Simulation summary

* Sn substituting for Cu at the coincidence interface of Al-terminated θ-CuAl2(001) with two sheets of graphene, most stable site, one solute atom per 1.08 nm², matched at 3:20 surface cells, rotated by 15°, graphene strained by 3.5% and -0.4%: r2SCAN+rVV10 (remark: an idealized interface, with no sites tried inside the graphene) shortest Sn–Al interatomic distance involving the solute 2.69 Å, shortest Sn–Cu interatomic distance involving the solute 3.25 Å, shortest Sn–C interatomic distance involving the solute 3.52 Å, volume of the Voronoi polyhedron around the Sn solute 21.0 Å³